Sn2Zn2Ba (P4/nmm)
functional: r2SCAN
ω_p (E ∥ a): 5.6 eV
c-axis plasma frequency: 2.0 eV

SnIn2CuBa (I4mm)
functional: r2SCAN
ω_p: 4.5 eV
rms electron speed at E_F: 0.75 ×10⁶ m/s
D(E_F) including both spins: 0.36 per eV per atom
dimensionless electron–phonon coupling (EPC) strength λ: 0.39
transport e-ph coupling strength (λ_tr): 0.38
energy below which phonons contribute 50% of the transport coupling constant λ_tr: 10 meV

Ni4YP2 (P4_2/mnm)
functional: r2SCAN
ω_p: 2.6 eV
rms electron speed at E_F: 0.22 ×10⁶ m/s
logarithmic average phonon frequency ω_log: 22 meV
ħω̄_2: 26 meV
λ⟨ω²⟩: 210 meV²
median phonon energy weighted by α²F(ω)/ω: 21 meV

Ga2Hf (I4_1/amd)
functional: r2SCAN
ω_p: 4.2 eV
rms electron speed at E_F: 0.63 ×10⁶ m/s
D(E_F) including both spins: 0.30 per eV per atom
dimensionless electron–phonon coupling (EPC) strength λ: 0.35
transport e-ph coupling strength (λ_tr): 0.36
energy below which phonons contribute 50% of the transport coupling constant λ_tr: 14 meV